r2SCAN+rVV10 gives a gain peak (mostly the N-C stretch of CH3 bonded to N) in the infrared difference spectrum (after less before, reacting groups only, field normal to the surface, 20 cm-1 line width) of the step NMe2* → MeN=CH2* + H* (earlier: NMe2 is adsorbed alone) on pristine Mo(110) slab (1.1 nm² cell) (remark: such values missed their lab check in r2SCAN+rVV10; the product may have lower forms) a harmonic normal-mode frequency of 1144 cm-1.

RPBE on rescaled rev-vdW-DF2 geometries gives the hexagonal MoSi2(10-11) surface (Si-terminated) containing one Sb-on-Mo point defect at a depth of 1.2 Å (Sb relaxes off the site) (remark: the same calculation in rev-vdW-DF2 missed its lab check on pure metals; metastable, as the impurity lies lower away from the site) an E_subst for Sb replacing Mo, with μ(Sb) = E(SbH3, gas) − (3/2)E(H2, gas) and μ(Mo) = E(solid Mo) per atom of 0.62 eV and an energy of the impurity at this site relative to the same kind of site 4.6 Å deep (negative means more stable here) of -4.17 eV.

TASK predicts that O vacancy with added N near the amorphous ZrO2/amorphous SiO2 interface (0.3 Å into the amorphous ZrO2 from interface 1) (remark: one site in one model; a metastable level in HSE06; the defect moves or rebonds away from this site; includes a wider rearrangement of the stack; the same calculation in HSE06 missed its lab check) has a (+3/+2) charge transition level above the a-ZrO2 VBM of 1.06 eV.

RPBE ΔSCF on r2SCAN+rVV10 geometries predicts that a surface Ti atom (bonded to 5 N and H; 0.1 Å below the adsorbate-free surface's top heavy atom; one of 3 alike) beside the adsorbed product of the step SiH3(NSi2H6) → SiH3* + NSi2H6* on clean (100) surface of TiN (coverage 0.86 per nm²) (remark: its lab check passed, but had no case like this; the program warned about the relaxation's electronic state; the product may have lower forms) has a binding energy offset of the titanium 2p3/2 photoemission peak from the substrate's own peak of 0.01 eV.

HSE06 on r2SCAN geometries predicts that a Zn atom (bonded to 4 O; to 5 O without the defect; 2.59 Å from the defect) at an O vacancy (charge 0; the missing O was bonded to 2 In, 1 Ga and 1 Zn; nearest metals Ga at 1.4 Å, In at 2.0 Å, In at 2.2 Å, Zn at 2.6 Å and Ga at 3.2 Å) in amorphous phase of In-Ga-Zn-O with 3:1:1 cation stoichiometry (remark: such values missed their lab check; a learned potential made the glass; it may ionize in a larger cell) has a ⁶⁷Zn NMR quadrupolar coupling parameter C_Q of -28.9 MHz.

DFT-r2SCAN predicts that an O atom (bonded to 4 Zn; 3.24 Å from the defect) (the lower in shift of 2 such) at an O vacancy (charge 0; the missing O was bonded to 4 Zn; nearest metals Zn at 1.5 Å, Zn at 1.5 Å, Zn at 1.9 Å, Zn at 2.4 Å and Zn at 3.4 Å) in amorphous Ga-Zn oxide (Ga:Zn = 1:5) (remark: not checked against measurements; a learned potential made the glass; with the core hole its sign may differ) has an O 1s binding energy shift in the initial-state approximation, relative to the O mean in the pristine film of -0.53 eV and a defect-induced initial-state shift in the O 1s binding energy of the same atom of -0.09 eV.

DFT-r2SCAN predicts that C trapped at a vacancy of N in Ti2AlN [P63/mmc] (C next to 6 Ti) has a q_Bader(C) of -2.02 e and a C Bader volume of 12.4 Å³.

DFT-PBEsol predicts that randomly placed Sn atoms on Al sites in CuAl2 [I4/mcm] (11.9 per 100 lattice sites, or 18% of the Al sites) has an electronic density of states at the Fermi energy, N(E_F) of 0.28 states/(eV atom).

HSE06 on r2SCAN geometries gives Ar interstitial at the 90° Shockley partial dislocation in silicon (Si) [Fd-3m] (Burgers vector 1/6⟨112⟩, line along ⟨110⟩, glide plane (111), core structure: glide set, with the single-period reconstruction, one defect per 15.4 Å of line) (remark: not checked against measurements) a most stable charge state at the dislocation core with the Fermi level at mid-gap of 0.00 e, a stable q (bulk site, E_F − E_V = E_g/2) of 0.00 e, a bulk defect level (+2/+1) above E_v of 0.14 eV and a bulk defect level (+1/0) above E_v of 0.29 eV.

PBEsol ΔSCF on r2SCAN+rVV10 geometries predicts that a Si atom (in C4H13N2OSi; bonded to O and 2 N, and to O of the surface) of the adsorbed product of the step O-SiH(NMe2)2* + H2O2 → O-Si(NMe2)2(OH)* + H2O (earlier: SiH(NMe2)3 binds at O-H and loses NMe2 as HNMe2) on SiO2(101) (α-cristobalite, single SiOH: 4.9 nm⁻²) (coverage 0.61 per nm²) (remark: not checked against measurements; the product may have lower forms) has a Si 2p3/2 core-electron binding-energy shift relative to Si with H and 3 N neighbours in gas-phase SiH(NMe2)3 of 1.52 eV.

HSE06 on r2SCAN geometries predicts that an O atom (bonded to 3 In; 3.09 Å from the defect) at an O vacancy holding one H (charge -1; as H on metal; the missing O was bonded to 3 In and 1 Zn; nearest metals In at 1.7 Å, Zn at 1.7 Å, In at 2.1 Å, In at 2.5 Å and Ga at 3.6 Å) in amorphous InGaZnO4 (remark: such values missed their lab check; a learned potential made the glass; it may ionize in a larger cell; metals trap two of the electrons, and in HSE06 such forms are almost never as stable as charge +1) has a ¹⁷O quadrupole coupling constant (C_Q) of 5.21 MHz.

transition-state theory with Eckart tunneling on PBE0-D3(BJ)//ωB97X-D3(BJ) predicts that the gas-phase ligand exchange Ru(Me-amd)2(CO)2 + SiH(CH3)3 → RuH(Me-amd)(CO)2 + Si(CH3)3(N(C(CH3)(NCH3))(CH3)) (Me-amd: N,N'-dimethylacetamidinate) (remark: not checked against measurements; part of the path wasn't followed, so the barrier may be higher) has a log10(k_∞/cm³ molecule⁻¹ s⁻¹) at 100 °C of -30.3, a log10(k_∞/cm³ molecule⁻¹ s⁻¹) at 200 °C of -27.6, a log10(k_∞/cm³ molecule⁻¹ s⁻¹) at 300 °C of -25.7 and a log10(k_∞/cm³ molecule⁻¹ s⁻¹) at 400 °C of -24.4.

RPBE ΔSCF on r2SCAN+rVV10 geometries predicts that a surface Cu atom (bonded to 8 Cu, and to O of the adsorbate; 0.1 Å above the adsorbate-free surface's top heavy atom; one of 4 alike) beside intact adsorbed OH on pristine copper (100) substrate (coverage 0.99 per nm²) has an E_B(Cu 2p3/2) (E_F = 0, calibrated to one experimental line) of 932.38 eV and a binding energy offset of the copper 2p3/2 photoemission peak from the substrate's own peak of -0.43 eV.

RPBE//rev-vdW-DF2 predicts that the reaction Rh(EtCp)(chd)* → Rh(EtCp)* + chd* on Rh(211) precovered with 7.9 NH per nm² (1.78 nm² cell, chd: 1,3-cyclohexadiene) (remark: it binds differently on the clean surface) has a change in transition-state energy from the clean surface, with both energies relative to the gas of 3.99 eV.

DFT-HSE06 predicts that a La–W defect pair (La_Hf–W_Hf) in monoclinic hafnium oxide [P21/c] (charge -1, spin 1, about C1 symmetry, nucleus: W with 7 O at 1.97 to 2.21 Å, part of the defect and with the most spin) has a Voronoi spin population of the atom of 1.492 electrons, a s contribution to the site's PAW-sphere spin magnetisation of 0.070 electrons, a local p-channel spin population (PAW-sphere projection) of 0.006 electrons, a N_d↑ − N_d↓ in the atom's PAW sphere of 1.418 electrons and a f-electron spin density integrated over the atomic PAW sphere of 0.001 electrons.

DFT-HSE06 predicts that Ga on Si's site next to vanadium (V, which isn't a vacancy) on Si's site in 4H-SiC [P63mc] (in its lowest form at each charge) (remark: the pair may not be bound; not checked against measurements) has a ΔE_f (q = -2, E_F = E_VBM) at a hydrostatic volume change ΔV/V_0 = -1.5% of 243 meV, a ΔE_f (q = -2, E_F = E_VBM) at a hydrostatic volume change ΔV/V_0 = +1.5% of -238 meV, a ΔE_form (-2% biaxial strain, (001) plane, q = -2, E_F at VBM) of 495 meV, a ΔE_form (+2% biaxial strain, (001) plane, q = -2, E_F at VBM) of -855 meV, a formation energy at -1% strain under [100] uniaxial stress relative to the unstrained crystal, charge state -2, energetically most favourable orientation, Fermi level at the valence band maximum of -8 meV and a formation energy at +1% strain under [100] uniaxial stress relative to the unstrained crystal, charge state -2, energetically most favourable orientation, Fermi level at the valence band maximum of -208 meV.

transition-state theory with Eckart tunneling on PBE0-D3(BJ)//ωB97X-D3(BJ) gives the formation of RhH(Me-amd)F(CO)2 from Rh(Me-amd)(CO)2 and HF by gas-phase oxidative addition (Me-amd: N,N'-dimethylacetamidinate) (remark: the same calculation in ωB97M-V missed its lab check on rates; may be far slower at low pressure) a log10(k_∞/cm³ molecule⁻¹ s⁻¹) at 100 °C of -36.1, a log10(k_∞/cm³ molecule⁻¹ s⁻¹) at 200 °C of -31.3, a log10(k_∞/cm³ molecule⁻¹ s⁻¹) at 300 °C of -28.0 and a log10(k_∞/cm³ molecule⁻¹ s⁻¹) at 400 °C of -25.8.

rev-vdW-DF2 predicts that an ordered monolayer of the thiol C12H26S (R-SH → RS* + ½ H2, R = dodecyl) on pristine (0001) facet of Ti (4.49 molecules per nm², 1 per cell) (remark: this kind of calculation missed its lab check; r2SCAN+rVV10's magnetism here may be an artefact; such tilts were far too large; without spin, though the layer may be magnetic) has an off-normal tilt of the molecular chains of 40 deg.

DFT-HSE06 predicts that an In-on-P antisite defect in cubic indium phosphide [F-43m] (charge +3, spin 1/2, about Cs symmetry, nucleus: In with 4 P at 2.54 to 2.61 Å, 5.8 Å from the atom with the most spin, mean of 2 alike) (remark: this charge is never the stable one; the isotropic part lacks core polarization) has an A_iso(¹¹⁵In) of 55.5 MHz and an axial component of the ¹¹⁵In hyperfine tensor, (A∥ − a_iso)/2 of 9.35 MHz.

optB86b-vdW on r2SCAN geometries gives a Mn-on-N substitution in Nb4N3 [I4/mmm] (the lowest of the inequivalent sites, rich limits set by the pure elements or spontaneous vacancies, ignoring other compounds) (remark: not checked against measurements) a solution energy of Mn under Nb-rich conditions, relative to bulk Mn of 3.46 eV and a solution energy of Mn under N-rich conditions, relative to bulk Mn of 6.15 eV.

PBE0-D3(BJ) on r2SCAN+rVV10 geometries gives the reaction S-S + HCl → S-Cl + H-S of one molecule with one S-S bond in a-GeS2 (at one 2.06 Å bond picked as typical, with the attacked S bonded to 1 S and 1 Ge, and the leaving S to 1 S and 1 Ge at an angle of 100° to the bond) (remark: a learned potential made the glass) a computed gamma-point energy gap of the simulation cell before exposure to the molecule of 2.79 eV.

DFT-r2SCAN predicts that C at the Σ13 (431)[-111] STGB in bcc W (most stable interstitial site, one solute atom per 1.02 nm²) (remark: this method missed its lab check) has a solute segregation energy, referenced to an interstitial site in bulk W (negative values favour segregation) of -2.33 eV.

optB86b-vdW on r2SCAN geometries predicts that K dissolved in cobalt disilicide (CoSi2) [Fm-3m] (rich limits set by the pure elements or spontaneous vacancies, ignoring other compounds) (remark: the same calculation in r2SCAN missed its lab check; this route is in doubt) has a Co-rich equilibrium activation enthalpy of diffusion via V_Si, with its most stable site as the zero of energy of 1.19 eV and an activation energy for Si-vacancy-mediated diffusion at equilibrium under Si-rich conditions, referenced to the most stable site of 2.19 eV.

LAK on r2SCAN geometries gives an O atom (bonded to 2 In and 1 Ga; to 2 In, 1 Ga and 1 Zn without the defect; 3.06 Å from the defect) at an O vacancy (charge +2; the missing O was bonded to 1 In and 2 Ga; nearest metals Ga at 2.2 Å, In at 2.2 Å, Ga at 2.8 Å, Zn at 3.0 Å and In at 3.1 Å) in amorphous phase of In-Ga-Zn-O with 2:3:1 cation stoichiometry (remark: such values missed their lab check; a learned potential made the glass) a ¹⁷O quadrupole coupling constant (C_Q) of 3.81 MHz.